Calculations on the precursor complex for gas-phase conversion of MoOF4 and HOSiH2OSiH2OH into MoO(OSiH2OSiH2OH)F3 and HF (singlet; second reactant: a molecular model of a pair of neighbouring silanols; surface modeled: silica) with PW6B95-D3(BJ)//ωB97X-D3(BJ) (remark: not checked against measurements) yield a relative enthalpy at 298 K (vs. separated reactants) of -76.6 kJ mol⁻¹.
With PW6B95-D3(BJ)//ωB97X-D3(BJ), we obtain for the precursor complex for gas-phase conversion of SiCl(CH3)3 and HOSiH2OSiH2OH into Si(CH3)3(OSiH2OSiH2OH) and HCl (singlet; second reactant: a molecular model of a pair of neighbouring silanols; surface modeled: silica) (remark: not checked against measurements) a relative enthalpy at 298 K (vs. separated reactants) of -28.0 kJ mol⁻¹.